Simulation summary

| Compound | Space group | Theory | Energy of mixing from CdHg3Te4 and ZnHg3Te4 in the Pmn21 structure [meV/atom] |
|---|---|---|---|
| Cd1 Hg6 Te8 Zn1 | Pm | DFT-r2SCAN | 1.919 |